Computed values

DFT-r2SCAN predicts that a Ga atom (neighbours O at 1.85, 1.85 and 1.86 Å; H at 1.61 Å; nearest metal Zn at 2.81 Å; 1.61 Å from the defect) at an O vacancy holding one H (charge +1; as H on metal; the missing O was bonded to 2 Ga and 2 Zn; nearest metals Zn at 1.7 Å, Ga at 1.7 Å, Ga at 2.3 Å, Zn at 2.6 Å and Zn at 3.6 Å) in am-InGaZnO4 (remark: such values missed their lab check; a learned potential made the glass) has a quadrupole coupling C_Q of ⁷¹Ga of -11.0 MHz and a field-gradient asymmetry η of 0.85.
LAK on r2SCAN geometries predicts that a Ga atom (bonded to 4 O; 3.90 Å from the defect) at an O vacancy (charge 0; the missing O was bonded to 4 Ga; nearest metals Ga at 1.5 Å, Ga at 1.8 Å, Ga at 2.3 Å, Ga at 2.3 Å and Ga at 3.4 Å) in am-Ga2O3 (remark: such values missed their lab check; a learned potential made the glass) has a quadrupole coupling C_Q of ⁷¹Ga of -19.2 MHz.
LAK on r2SCAN geometries gives a Ga atom (bonded to 5 O; 2.79 Å from the defect) at interstitial H (charge +1; as a hydroxyl; nearest metals Zn at 2.2 Å, Ga at 2.5 Å, Ga at 2.8 Å, Zn at 2.8 Å and In at 3.0 Å) in amorphous In-Ga-Zn oxide (In:Ga:Zn = 3:1:2) (remark: such values missed their lab check; a learned potential made the glass) a quadrupole coupling C_Q of ⁷¹Ga of -16.2 MHz.
LAK on r2SCAN geometries predicts that a Ga atom (bonded to 4 O; 3.40 Å from the defect) at interstitial H (charge +1; as a hydroxyl; nearest metals Ga at 2.4 Å, Zn at 2.5 Å, Zn at 2.5 Å, Ga at 2.7 Å and Ga at 2.8 Å) in amorphous gallium-zinc oxide (2:1 Ga:Zn) (remark: such values missed their lab check; a learned potential made the glass) has a quadrupole coupling C_Q of ⁷¹Ga of 11.6 MHz.
HSE06 on r2SCAN geometries predicts that a Ga atom (bonded to 4 O at 1.81 to 1.87 Å) in amorphous In-Ga-Zn oxide (In:Ga:Zn = 1:2:1) (defect-free, quenched sample 3) (remark: such values missed their lab check; a learned potential made the glass) has a quadrupole coupling C_Q of ⁷¹Ga of 21.0 MHz.
DFT-r2SCAN predicts that a Ga atom (bonded to 5 O; to 4 O without the defect; 2.96 Å from the defect) at an O vacancy holding one H (charge -1; as H on metal; the missing O was bonded to 3 Ga; nearest metals Ga at 1.5 Å, Ga at 1.7 Å, Ga at 1.9 Å, Ga at 3.3 Å and Ga at 3.5 Å) in amorphous gallium-zinc oxide (5:1 Ga:Zn) (remark: such values missed their lab check; a learned potential made the glass; metals trap two of the electrons, and in HSE06 such forms are almost never as stable as charge +1; the sign means little, as η is near 1) has a quadrupole coupling C_Q of ⁷¹Ga of -21.1 MHz and a field-gradient asymmetry η of 0.96.
DFT-r2SCAN gives a Ga atom (bonded to 5 O at 1.86 to 2.19 Å) in amorphous indium gallium zinc oxide with an atomic ratio of In:Ga:Zn = 2:2:1 (non-defective cell, melt-quench realization 2) (remark: such values missed their lab check; a learned potential made the glass; the sign means little, as η is near 1) a quadrupole coupling C_Q of ⁷¹Ga of 15.7 MHz and a field-gradient asymmetry η of 0.95.
LAK on r2SCAN geometries predicts that a Ga atom (with a share of the trapped electrons; neighbours O at 1.89, 2.01 and 2.06 Å; nearest metal Ga at 2.63 Å; 1.43 Å from the defect) at an O vacancy (charge 0; the missing O was bonded to 2 Ga and 1 Zn; nearest metals Ga at 1.4 Å, Ga at 1.5 Å, Zn at 2.1 Å, Ga at 2.8 Å and Ga at 3.7 Å) in amorphous indium gallium zinc oxide with an atomic ratio of In:Ga:Zn = 2:1:1 (remark: such values missed their lab check; a learned potential made the glass) has a quadrupole coupling C_Q of ⁷¹Ga of -33.2 MHz and a field-gradient asymmetry η of 0.60.
HSE06 on r2SCAN geometries predicts that a Ga atom (bonded to 4 O; 3.62 Å from the defect) at an O vacancy holding one H (charge -1; as H on metal; the missing O was bonded to 2 In, 1 Ga and 1 Zn; nearest metals Ga at 1.8 Å, In at 1.9 Å, Zn at 2.6 Å, In at 3.0 Å and Ga at 3.6 Å) in amorphous In-Ga-Zn oxide (In:Ga:Zn = 1:3:2) (remark: such values missed their lab check; a learned potential made the glass; it may ionize in a larger cell; metals trap two of the electrons, and in HSE06 such forms are almost never as stable as charge +1) has a quadrupole coupling C_Q of ⁷¹Ga of -18.1 MHz.
LAK on r2SCAN geometries gives a Ga atom (bonded to 4 O; 2.44 Å from the defect) at interstitial H (charge -1; as a hydroxyl; nearest metals Ga at 2.4 Å, Ga at 2.4 Å, Ga at 2.6 Å, In at 2.9 Å and In at 3.1 Å) in amorphous indium-gallium oxide (1:1 In:Ga) (remark: such values missed their lab check; a learned potential made the glass; it may ionize in a larger cell; metals trap two of the electrons, and in HSE06 such forms are almost never as stable as charge +1; includes a lasting rearrangement of the glass) a quadrupole coupling C_Q of ⁷¹Ga of -26.1 MHz.
DFT-r2SCAN gives a Ga atom (neighbours O at 1.85, 1.86, 1.86 and 1.90 Å; nearest metal Ga at 2.93 Å; 2.84 Å from the defect) at interstitial H (charge +1; as a hydroxyl; nearest metals Zn at 2.5 Å, Zn at 2.7 Å, Zn at 2.8 Å, Ga at 2.8 Å and Ga at 3.1 Å) in amorphous gallium-zinc oxide (1:2 Ga:Zn) (remark: such values missed their lab check; a learned potential made the glass; includes a lasting rearrangement of the glass) a quadrupole coupling C_Q of ⁷¹Ga of -9.6 MHz and a field-gradient asymmetry η of 0.83.
DFT-r2SCAN gives a Ga atom (bonded to 5 O at 1.86 to 2.06 Å) (the higher in coupling of 2 such) in amorphous indium-gallium oxide (1:2 In:Ga) (non-defective cell, melt-quench realization 1) (remark: such values missed their lab check; a learned potential made the glass) a quadrupole coupling C_Q of ⁷¹Ga of -16.2 MHz and a field-gradient asymmetry η of 0.63.
DFT-r2SCAN gives a Ga atom (bonded to 4 O at 1.82 to 1.90 Å) in amorphous indium gallium zinc oxide with an atomic ratio of In:Ga:Zn = 1:1:2 (non-defective cell, melt-quench realization 6) (remark: such values missed their lab check; a learned potential made the glass) a quadrupole coupling C_Q of ⁷¹Ga of -23.2 MHz and a field-gradient asymmetry η of 0.55.